DFT (r2SCAN) predicts that the La-Y-Pt-Ga compound LaYPt₂Ga₂ (space group P-3m1) has a states at the Fermi level per eV per atom of its element (La 5d) of 0.77, a states at the Fermi level per eV per atom of its element (La 4f) of 0.13, a states at the Fermi level per eV per atom of its element (Y 4d) of 0.68, a states at the Fermi level per eV per atom of its element (Pt 5d) of 0.25, a states at the Fermi level per eV per atom of its element (Ga 4s) of 0.024 and a states at the Fermi level per eV per atom of its element (Ga 4p) of 0.82.

DFT (r2SCAN) predicts that Nb2Pt9Cu (space group P4/mmm) has a resistivity times mean free path along worst axis of 25.4 ×10⁻¹⁶ Ω m².

DFT (r2SCAN) predicts that the plutonium silicide Pu₅Si₃ (space group I4/mcm) has a states at the Fermi level of 1.06 per eV per atom.

r2SCAN+rVV10 predicts that the calcium lanthanum magnesium nitride Ca₂LaMgN (space group P4/mmm) has a unscreened plasma energy of free electrons of 2.25 eV, a least unscreened plasma energy over polarisations of 2.05 eV, a lowest plasmon of 7.08 eV, a sunlight absorbed by an opaque piece of 55 %, a daylight through a 10 nm film of 36 % and a width of hyperbolic range of 0.00 eV.

r2SCAN+U+rVV10 shifted to the HSE06 gap predicts that the cesium lead manganese chloride CsPbMn₂Cl₈ (space group P-3) has a refractive index at long wavelengths of 2.43, an electronic permittivity of 5.91, a refractive index at 589 nm of 1.75, a birefringence at long wavelengths of 0.299, a birefringence at 589 nm of 0.286 and an onset of direct absorption at 1 per μm of 0.82 eV.

r2SCAN+U gives the cesium copper nickel fluoride Cs₂Cu₂NiF₆ (space group C2/m) a mean spins with what they induce (Ni) of 2 μB.

r2SCAN+U predicts that La2ZnMnO6 (space group R-3) has an electrons per atom (filled shells, La 5d) of 1.1, a band centre from the valence band top (filled shells, La 5d) of -2.64 eV, an electrons per atom (filled shells, La 4f) of 0.2, a band centre from the valence band top (filled shells, La 4f) of -1.76 eV, an electrons per atom (filled shells, Zn 3d) of 9.9 and a band centre from the valence band top (filled shells, Zn 3d) of -4.46 eV.

DFT (r2SCAN) predicts that the Sr-Ir compound SrIr (space group P6₃/mmc) has a mean Bader charge (Sr) of 1.34 e and a mean Bader charge (Ir) of -1.34 e.

DFT (r2SCAN) predicts that LaCu2InO4 (space group P-3m1) has a theoretical least direct gap of 0.96 eV.

r2SCAN+rVV10 gives C₆H₈CdN₁₀O₂ (space group Fdd2) a mean Bader basin volume (Cd) of 15.3 Å³, a mean Bader basin volume (C) of 7.2 Å³, a mean Bader basin volume (O) of 17.9 Å³, a mean Bader basin volume (N) of 13.2 Å³ and a mean Bader basin volume (H) of 5.4 Å³.

DFT (r2SCAN) predicts that Hf5Co2Pt (space group I4/mcm) has a mean Bader basin volume (Hf) of 15.5 Å³, a mean Bader basin volume (Co) of 18.8 Å³ and a mean Bader basin volume (Pt) of 29.1 Å³.

r2SCAN shifted to the HSE06 gap predicts that Nd2WO6 (space group P212121) has a refractive index at 589 nm (along a) of 2.15, a refractive index at 589 nm (along b) of 2.11 and a refractive index at 589 nm (along c) of 2.12.

r2SCAN+U predicts that ScCrAsO₆ (space group P4₂nm) has an effective density of valence states at 300 K of 6.5e+19 per cm³, a distance to the next valence band of its spin of 0.00 eV and a distance to the valence top of the other spin of 0.12 eV.

DFT (r2SCAN) predicts that the yttrium sulfide Y₆S₅ (space group C2/m) has a shear modulus of 46.0 GPa, a Young's modulus of 118 GPa, a Poisson ratio of 0.28, a density of 4.64 g/cm³, a hydrostatic bulk modulus of 88.8 GPa and a universal anisotropy index of 0.86.

DFT (r2SCAN) gives the Cu-Au-Zn-In compound Cu₂Au₄ZnIn (space group R-3m) an electrons per atom (filled shells, In 5s) of 1.3, a band centre from the Fermi level (filled shells, In 5s) of -6.59 eV, an electrons per atom (filled shells, In 5p) of 2.7 and a band centre from the Fermi level (filled shells, In 5p) of -4.09 eV.

DFT (r2SCAN) gives the Mg-Ir-Ag compound Mg₆IrAg₅ (space group Immm) a plasma frequency of 5.76 eV, a rms Fermi velocity of 8.23 ×10⁵ m/s, a resistivity times mean free path of 12.9 ×10⁻¹⁶ Ω m², a lowest plasma frequency of 5.30 eV, a highest plasma frequency of 6.04 eV and a resistivity times mean free path along best axis of 11.7 ×10⁻¹⁶ Ω m².